First-principles data

| Compound | Space group | Case | Method | Remark | Calculated band gap [eV] |
|---|---|---|---|---|---|
| Pd8SbP2 | C2/m | - | HSE06 | - | 0.00 |
| antifluorite K2ReCl6 | - | +3% uniaxial strain along [001] | evGW@r2SCAN | not the ground state | 4.74 |
| Ba2HfSe4 | P21/m | +3.38% shear strain between [100] and [010] | LDA | - | 2.01 |
| Pb2MgZnSe4 | Pm | - | DSH | - | 2.56 |